DFT results

Formula; Symmetry; Functional; Volume [A^3/atom]
orthorhombic Li2TiOF4; No. 62; r2SCAN+rVV10; 11.8